First-principles data

Crystal; Functional; Remark; Result
Au(111) on MoN-ended MoN(11−20) (δ-MoN structure); r2SCAN+rVV10; -; "work of separation W_sep 2.28 J/m2; effective work of adhesion min(W_sep, 2γ_metal) 2.28 J/m2; Young contact angle θY 30.2 degrees; film–substrate separation 2.42 Å"
hexagonal NbN (101̄0)/PtO₂ (110); r2SCAN+rVV10; this method failed a lab check: work of separation; work of separation W_sep 1.38 J/m2
Al (111)/LaCu₂ (0001); r2SCAN+rVV10; -; "work of separation W_sep 2.63 J/m2; shortest interatomic distance across the interface 2.38 Å; interfacial contact potential -0.222 eV"
YInO₃ (112̄0)/SiGe (110); r2SCAN+rVV10; -; "work of separation W_sep 1.49 J/m2; shortest interatomic distance across the interface 1.64 Å; interfacial dipole -0.758 eV"
R-3m Bi(01-12) on Cmc21 Mg2PN3(100); r2SCAN+rVV10; this method failed a lab check: work of separation; work of separation W_sep 0.523 J/m2
Al₅C₃N (0001)/SrBiO₃ (011); r2SCAN+rVV10; -; "work of separation W_sep 1.01 J/m2; shortest interatomic distance across the interface 1.80 Å; interfacial dipole 0.982 eV"
LaZn (110)/ZrW₂ (110), lattice match 2; r2SCAN+rVV10; -; "work of separation W_sep 3.41 J/m2; shortest interatomic distance across the interface 2.57 Å; interfacial contact potential -0.927 eV"
CaCl₂ (010)/hexagonal MoTe₂ (0001); r2SCAN+rVV10; -; "work of separation W_sep 0.175 J/m2; shortest interatomic distance across the interface 3.50 Å; interfacial dipole 0.603 eV"
Fm-3m NbC(100) on P63/mmc Ru(0001); r2SCAN+rVV10; -; "work of separation W_sep 3.68 J/m2; shortest interatomic distance across the interface 2.16 Å; interfacial contact potential -1.40 eV"
MnPt (110)/Li₃N (101̄0); r2SCAN+rVV10; this method failed a lab check: work of separation; work of separation W_sep 2.08 J/m2
Ni₂Si (100)/SrAg₅ (101̄0); r2SCAN+rVV10; -; "work of separation W_sep 2.41 J/m2; shortest interatomic distance across the interface 2.45 Å; interfacial contact potential 0.347 eV"
TiW (111) [bcc (111)]/RbHoS₂ (101̄4); r2SCAN+rVV10; this method failed a lab check: work of separation; work of separation W_sep 1.47 J/m2